| compound | space group | system | functional | remark | result |
|---|---|---|---|---|---|
| LiSr2CuO4 | P4/mmm | - | r2SCAN+D4 | - | lowest optical phonon at the zone centre (negative if imaginary) 115.8 cm⁻¹ |
| V2Pt3Zn | P4/mmm | +1.5% uniaxial strain along [001], other dimensions held | HSE06 | - | lowest optical phonon at the zone centre (negative if imaginary) 63.90 cm⁻¹ |
| Hg2Cd3S4Se | R3m | +2% biaxial strain in the (0001) plane | PET-OMat-S (machine-learned potential) | - | lowest optical phonon at the zone centre (negative if imaginary) 22.92 cm⁻¹ |
| KMg4As3 | R-3m | - | r2SCAN+D3(BJ) | - | lowest optical phonon at the zone centre (negative if imaginary) 71.56 cm⁻¹; mean electronic relative permittivity 6.635; long-wavelength refractive index (mean over directions) 2.576 |
| Sc2ZnO4 | R3m | at 12 GPa | r²SCAN | - | lowest optical phonon at the zone centre (negative if imaginary) 93.73 cm⁻¹; mean lattice thermal conductivity at 300 K 6.993 W/(m K); lattice thermal conductivity along the c axis at 300 K 5.354 W/(m K); mean lattice thermal conductivity at 300 K with a single isotope of each element 7.055 W/(m K) |
| LaHgSbO | P4/nmm | - | PBEsol | - | lowest optical phonon at the zone centre (negative if imaginary) 38.93 cm⁻¹ |
| ScInGaAl | Pmmm | - | HSE06 | - | lowest optical phonon at the zone centre (negative if imaginary) 107.8 cm⁻¹ |
| In2Al5As4Bi3 | R3m | +1.6% uniaxial strain along [1-100] | PBEsol | - | lowest optical phonon at the zone centre (negative if imaginary) 16.64 cm⁻¹ |
| TiWP2 | P-3m1 | - | SOGGA | - | lowest optical phonon at the zone centre (negative if imaginary) 209.7 cm⁻¹ |
| AgGa3As2Te2 | P-4m2 | - | r²SCAN | - | lowest optical phonon at the zone centre (negative if imaginary) 25.76 cm⁻¹ |
| Sr2CaPt3Si6 | C2/m | - | SevenNet-0 (machine-learned potential) | - | lowest optical phonon at the zone centre (negative if imaginary) 40.30 cm⁻¹ |
| SrMgMnPt2 | I-4m2 | - | PET-OMat-S (machine-learned potential) | not the ground state | lowest optical phonon at the zone centre (negative if imaginary) 86.25 cm⁻¹ |